Simulation summary

* Zr₂Ti₂CN₃ (space group #160), uniaxial strain ∥ [0001]: +2.4%: v2-sregTM computed electronic band gap 0.00 eV
* Hf6PtAl2 (space group P-62m), +1.6% uniaxial strain along [1-100]: r²SCAN average volume per atom 20.2 Å³ per atom
* Mn₂Fe₃In₄ (space group #164), at a pressure of 12 GPa: r²SCAN a-axis lattice constant 4.370 Å, unit cell dimension c 8.164 Å, volumetric mass density 9.062 g cm⁻³, avg. NN distance rNN 2.620 Å, average In-site bond length (14 nearest neighbors) 2.872 Å
* In₂Al₄N₅As (space group #156): PET-OMat-S (machine-learned potential) bulk elastic modulus 129 GPa
* CsReCl₆ (space group #166), at a pressure of 1 GPa: PBEsol+SOC mean density of states in a window of roughly ±0.2 eV centred on EF 0.569 states/eV per atom, largest on-site spin moment 1.362 μ_B, largest absolute orbital contribution to an atom's magnetic moment 0.245 μ_B
* Gd₄BiSbC₄ (space group #123): MACE-MPA-0 (machine-learned potential) average volume per atom 21.0 Å³ per atom
* η-AuSn4 (space group Ccce), +2% uniaxial strain along [010]: r²SCAN (remark: doubtful) E_strain 1.838 meV per atom
* Rb₄Mn₂O₅ (space group #15): PBE+U formation enthalpy -1.69 eV/atom
* SnPbGe2 (space group Cm): r²SCAN mean density of states in a window of roughly ±0.4 eV centred on EF 0.102 states/eV per atom, total energy with respect to the Pmc21-ordered phase 3.197 meV per atom
* CrAu₂ (space group #139), uniaxial ε_[001] = +2.4%, ε⊥ = 0: r²SCAN+rVV10 mean density of states in a window of roughly ±0.4 eV centred on EF 0.502 states/eV per atom, largest on-site spin moment 3.802 μ_B, orbital moment of the most magnetic element -0.040 μ_B, E_strain 6.656 meV per atom, applied uniaxial stress (σ > 0 for tension) 5.171 GPa
* NbW₂Pt₂Al₄ (space group #21), at a pressure of 8 GPa: r²SCAN longest Al–X distance (X = first-shell neighbor) 2.802 Å, ΔV/V -3.676 %
* Hf4ZrSSe9 (space group P3m1): rVV10 average volume per atom 25.5 Å³ per atom
* Pd₃In (space group #221), +1.2% (110) biaxial strain: LDA average volume per atom 15.4 Å³ per atom
* MoS₃ (space group #74): HSE06 computed electronic band gap 0.00 eV
* CaAl2Sb (space group P4/mmm), on the lattice of CaIn2Sb: r²SCAN computed electronic band gap 0.00 eV
* YGe₂ (space group #63): AM05 mean density of states in a window of roughly ±0.2 eV centred on EF 0.440 states/eV per atom
* Hf2ZrSnS8 (space group P1), at 1 GPa: GW (G0W0 from r²SCAN) computed electronic band gap 1.46 eV
* NiIr₅ (space group #65), +1% (001) biaxial strain: PET-OMAD-S (machine-learned potential) E_strain 4.767 meV per atom, direction-averaged in-plane stress σip (positive for tension) 5.569 GPa
* Pt5ZnSi (space group P4/mmm): HSE06 average volume per atom 15.1 Å³ per atom
* Cd₄SnSiO₈ (space group #10), at a pressure of 3 GPa: HSE06@PBE computed electronic band gap 2.29 eV
* PdPtB (space group #43): HSE06 mean density of states in a window of roughly ±0.4 eV centred on EF 0.201 states/eV per atom
* CaCrIrGe2 (space group I-4m2): SevenNet-l3i5 (machine-learned potential) formation enthalpy -0.43 eV/atom
* Al₃ScO₆ (space group #148): MACE-MPA-0 (machine-learned potential) min. optical phonon freq. at Γ (imag. as negative) 43.44 1/cm
* TiNbRh₆In₄ (space group #65): r²SCAN+SOC (remark: doubtful: it includes the strain energy of another functional's geometry) formation enthalpy -0.56 eV/atom